Task: estimate the a search for surface states (r2SCAN) result for 14H-SiC (space group P3m1) (remark: may differ on a face or cut of like energy).
Answer: calculated intrusion of empty surface bands into the bulk gap 0.72 eV, calculated extension of filled surface states into the gap from the valence band edge 0.46 eV and calculated combined extension of occupied and unoccupied surface states into the gap 1.18 eV

Q: What does r2SCAN give for Zn15Y2Li2 (space group R-3m)?
A: The incompressibility is 85 GPa.

Q: What does r2SCAN with the RPA's correction give for a neutral vacancy on the indium sublattice in L12 In3Y?
A: The formation energy of a neutral vacancy of the highest-electronegativity element, including the random phase approximation correction is 0.99 eV.

Q: What does r2SCAN+D4 give for SbS2 (space group C2/m)?
A: The formation energy from the elements is -0.25 eV per atom.

Task: estimate the r2SCAN result for cubic perovskite BiBaO3.
Answer: calculated density 7.85 g/cm3, energy above the lowest-energy combination of other phases 27 meV atom⁻¹, cohesive energy (E_coh) 4.54 eV per atom and DOS at the Fermi level 0.16 per eV per atom
In experiments on BiBaO3 (orthorhombic), the density is 7.88 g/cm³.

Task: estimate the r2SCAN result for a TiC2O6(1 1 0) slab (space group Pa-3).
Answer: surface energy γ 0.77 J/m^2

Task: estimate the r2SCAN result for RePd15Se32 (space group P-1).
Answer: formation energy from the elements -0.28 eV per atom

Task: estimate the r2SCAN result for a NiCoSi(0 0 1) slab (space group Pnma).
Answer: surface energy γ 2.23 J/m^2